Crystal, System, Functional, Remark, Result
gaseous H2CS, name: thioformaldehyde, ωB97X-D3(BJ), -, zero-point energy 0.683 eV
gaseous Nb(OH)4⁺, "singlet, cation of: tetrahydroxoniobium", ωB97X-D3(BJ), -, zero-point energy 1.361 eV
gaseous IrCp(CO)(PF3)⁻, "doublet, anion of: carbonyl(cyclopentadienyl)(trifluorophosphine)iridium", ωB97X-D3(BJ), -, zero-point energy 2.738 eV
gaseous GeCl(NMe2)2, name: chlorobis(dimethylamido)germanium, ωB97X-D3(BJ), -, zero-point energy 4.536 eV
gaseous i-C3F7CN⁺, "doublet, much stretched, cation of: heptafluoroisobutyronitrile", ωB97X-D3(BJ), DFT may falsely share the charge between the ion's pieces, zero-point energy 1.257 eV
gaseous H2CN⁺, "singlet, rearranged, cation of: methaniminyl radical", ωB97X-D3(BJ), -, zero-point energy 0.766 eV; lowest harmonic wavenumber 697 cm-1; highest harmonic wavenumber 3646 cm-1
gaseous Sn(nBu)Cl3⁻, "doublet, anion of: butyltrichlorotin", ωB97X-D3(BJ), -, zero-point energy 3.407 eV
gaseous Mo(CO)5(PMe3)⁻, "doublet, anion of: pentacarbonyl(trimethylphosphine)molybdenum", ωB97X-D3(BJ), more diffuse functions might bind the anion more; the ion is at best metastable, zero-point energy 4.169 eV
gaseous Ru(CO)3(PF3)⁻, "doublet, anion of: tricarbonyl(trifluorophosphine)ruthenium", ωB97X-D3(BJ), -, zero-point energy 0.932 eV
gaseous Ru(iPrCp)⁺, "singlet, cation of: (isopropylcyclopentadienyl)ruthenium", ωB97X-D3(BJ), -, zero-point energy 4.649 eV
gaseous Ge2H4, name: digermene, ωB97X-D3(BJ), -, zero-point energy 0.810 eV; lowest harmonic wavenumber 278 cm-1; highest harmonic wavenumber 2202 cm-1
gaseous NiPr2, name: diisopropylaminyl radical, ωB97X-D3(BJ), -, zero-point energy 5.247 eV
gaseous InH3(OH2)⁻, "doublet, in loosely held pieces, anion of: aquatrihydridoindium", ωB97X-D3(BJ), -, zero-point energy 1.085 eV; lowest harmonic wavenumber 91 cm-1; highest harmonic wavenumber 3786 cm-1
gaseous ZnMe(CH2SiMe3)⁻, "doublet, anion of: methyl(trimethylsilylmethyl)zinc", ωB97X-D3(BJ), more diffuse functions might bind the anion more; the ion is at best metastable, zero-point energy 4.659 eV
gaseous Se(SH)⁻, "singlet, anion of: (sulfanyl)selenium", ωB97X-D3(BJ), -, zero-point energy 0.241 eV
gaseous C2HF, name: fluoroacetylene, ωB97X-D3(BJ), -, zero-point energy 0.566 eV; lowest harmonic wavenumber 441 cm-1; highest harmonic wavenumber 3497 cm-1